When Sb₃Te₂Se₂ [C2/m] is calculated with optB86b-vdW (remark: doubtful: it includes the strain energy of another functional's geometry), the formation energy is -0.13 eV per atom.

When the (11-20) surface of Sc3O [P6322] (8.4 Å film) is calculated with HSE12s, the density of states within about 0.2 eV of the Fermi level is 0.810 states/eV per atom.

We ran AM05 on a (101̄0)-oriented NbV₅ surface [P3̄m1] (14.8 Å film) (remark: doubtful: it includes the strain energy of another functional's geometry) and found that its surface energy is 3.04 J/m².

We ran r2SCAN on a (112̄0)-oriented InAl₃P₂Sb₂ surface [P3m1] (8.3 Å film) and found that its ionization energy is 5.32 eV.

When a neutral P interstitial in BaPt2P2 [I4/mmm] (25-atom cell) is calculated with r2SCAN-L, the density of states within about 0.4 eV of the Fermi level is 0.365 states/eV per atom.

We ran PBEsol+SOC on Gd substituting for Mo in scheelite-type SrMoO4 [I41/a] (1 in 4) and found that its net spin moment of the cell is 3.957 μB, its largest spin moment on one atom is 6.637 μB and its largest orbital moment on one atom, in size is 0.044 μB.

We ran r2SCAN on Li substituting for Al (11-fold site) in δ-Pd2Al3 [P-3m1] (1 in 18) and found that its lattice constant a is 4.208 Å, its lattice constant c is 5.185 Å, its mean distance from the doped site to its 11 nearest neighbours is 2.800 Å and its change in volume per atom is 0.086 %.

When a (100) film of CaMgGa₂Al (about 11 Å thick) is calculated with HISS, the work function is 3.97 eV.

When TaNb2Ge6 [C222] is calculated with r2SCAN, the density of states within about 0.4 eV of the Fermi level is 0.325 states/eV per atom.

When a (0001)-oriented Rh₂Al₃ surface [P3̄m1] (10.2 Å film) is calculated with HISS, the density of states within about 0.2 eV of the Fermi level is 0.406 states/eV per atom.

We ran BEEF-vdW on Na replacing Sr (NaSr) (8-fold site) in Sr₃PdP₄ [Immm] (1 in 12) (remark: doubtful: it includes the strain energy of another functional's geometry) and found that its substitution energy is 1.84 eV.

When a (110)-oriented CaYAuAg surface [F4̄3m] (10.1 Å film) is calculated with PBEsol, the surface energy is 0.89 J/m².

We ran r2SCAN on a (110)-oriented LuZn₂ surface [Imma] (9.1 Å film) and found that its density of states within about 0.2 eV of the Fermi level is 0.589 states/eV per atom.

When neutral antisite Ca on the Ag sublattice (CaAg) in CaAgZn₄ [F4̄3m] (24-atom cell) is calculated with r2SCAN, the mean outward shift of the defect site's first shell of neighbours is 0.016 Å and the largest shift of a host atom is 0.054 Å.

We ran r2SCAN+SOC on a (101)-oriented Rh₅Cu surface [P4/mmm] (10.4 Å film) and found that its density of states within about 0.2 eV of the Fermi level is 1.413 states/eV per atom.

We ran r2SCAN on Sc₂RhZn [P4/mmm] and found that its lattice constant a is 3.240 Å, its lattice constant c is 6.719 Å, its density is 6.077 g/cm³, its mean distance to the nearest neighbour is 2.817 Å and its shortest distance between two atoms is 2.791 Å.

We ran PBEsol on La replacing Ba (LaBa) in CsLi₂BaBr₅ [P4/mmm] (1 in 4) and found that its substitution energy is 1.99 eV.

We ran LDA on a sheet of TaPtSe₃Te [Cm] (3 layers) (remark: doubtful) and found that its work function is 4.58 eV.

When Sr replacing Ba (SrBa) (6-fold site) in Ba₃SeO₆ [R3̄] (1 in 9) is calculated with PBEsol, the substitution energy is -0.61 eV.

We ran HSEsol on a (111)-oriented Ni₂As surface [Fm3̄m] (6.2 Å film) and found that its work function is 4.60 eV.

When a (100)-oriented BaRh₂Zn₂ surface [I4/mmm] (11.2 Å film) is calculated with LDA, the work function is 3.89 eV.

We ran HSE06 on Sr4SiGeF16 [C2/m] and found that its density is 3.875 g/cm³, its mean distance to the nearest neighbour is 1.981 Å, its lattice constant a is 11.08 Å, its lattice constant b is 7.468 Å, its lattice constant c is 9.367 Å and its β of the conventional cell is 123.4 °.

When Sb substituting for Se (next to 4 Cd) in MgCd4Se5 [I-4] (1 in 15) is calculated with PBEsol+SOC (remark: doubtful: the moment doesn't fit the electron count, so bands are partly filled on this k-mesh), the net spin moment of the cell is 0.638 μB, the largest spin moment on one atom is 0.125 μB and the largest orbital moment on one atom, in size is 0.014 μB.

When a (010)-oriented Fe₂Hf₃Si₄ surface [C2/m] (5.8 Å film) is calculated with r2SCAN (remark: doubtful: the reference from which the result counts may be unsound), the surface energy is 1.99 J/m².

When Mn4Co3Ni [I4/mmm] is calculated with MEAM (force field) (remark: without LO-TO splitting), the highest zone-center phonon is 264 cm⁻¹.

When Ge substituting for As (site 1 of 3) in Ga7BAs4Sb4 [Amm2] (12.5% Ge) is calculated with PBEsol, the calculated gap between filled and empty levels is 0.000 eV.

When MnNi2S6 [C2/m] is calculated with rVV10, the formation energy is -0.46 eV per atom.

When RbKAg₂Te₂ [P3̄m1] is calculated with PBEsol, the lowest optical phonon at the zone centre (negative if imaginary) is 36.02 cm⁻¹.

When neutral antisite Sc on the K sublattice (ScK) in KScSeTe [R3m] (28-atom cell, from the pure elements) is calculated with PBEsol, the formation energy is 1.52 eV.

We ran PBEsol on a (101̄0)-oriented Ti₂Rh₃Cu surface [P3̄m1] (7.4 Å film) and found that its density of states within about 0.2 eV of the Fermi level is 0.787 states/eV per atom.

We ran PBEsol on a (110)-oriented WCr₃ surface [Fm3̄m] (10.3 Å film) and found that its surface energy is 3.50 J/m².

When As substituting for Te (next to 2 Ga and 1 In) in In4Ga2Te3Se3 [Cm] (1 in 9) is calculated with PET-OMAD-S+D3(BJ) (machine-learned potential), the substitution energy is 0.57 eV.